Computed values

Sc₉Al₃O₂ in P3̄m1, trigonal, Sn_Al center (site 1 of 2), sublattice concentration 1/6
functional: PET-OMAD-S (machine-learned potential)
ΔE_sub: -0.7 eV